- LaScCo4B4 in P4/mmm: r²SCAN volume-normalised absorption cross-section of a small spherical particle in water over 400–700 nm 17 μm²/μm³, volume-normalised absorption cross-section of a small spherical particle in water over 700–1350 nm 4.9 μm²/μm³